Calculated properties

1. TaRu3 (Pm-3m), (111) surface, 8.9 Å film: DFT (PBEsol) density of states within about 0.2 eV of the Fermi energy 1.032 states/eV per atom
2. Cd$_{5}$S$_{3}$SeTe (R3m, #160): PET-OMat-S (machine-learned potential) average volume per atom 28.8 Å³/atom
3. HgZnSeTe (P3m1), (11-20) surface, 4.3 Å film: PET-OMAD-S (machine-learned potential) surface energy γ 0.19 J m-2
4. ZnSnPAs (Pmm2, #25): DFT (PBE) lattice parameter a 4.122 angstrom, b 4.132 angstrom, lattice parameter c 5.805 angstrom
5. WC-type molybdenum phosphide, (11$\bar{2}$0)-oriented surface, t$_{film}$ = 6.4 Å: DFT (PBEsol) surface energy γ 2.65 J m-2
6. indium gallium aluminum oxide In$_{2}$GaAlO$_{6}$ (Cm, #8), Cd atom occupying an In lattice site (Cd$_{\mathrm{In}}$) (4-fold site), 1 out of 6: MACE-MPA-0+D3(BJ) (machine-learned potential) substitutional energy 1.83 eV
7. ordered Mg$_{0.5}$Cd$_{0.5}$S (R3m, #160), Cl atom occupying a S lattice site (Cl$_{\mathrm{S}}$) (next to 1 Cd and 3 Mg), 1 out of 14: PBE+D3(BJ) (remark: doubtful: it includes the strain energy of another functional's geometry) substitutional energy 1.21 eV
8. pyrite-type magnesium fluoride, (001)-oriented surface, t$_{film}$ = 7.4 Å: DFT (r2SCAN) surface energy γ 0.99 J m-2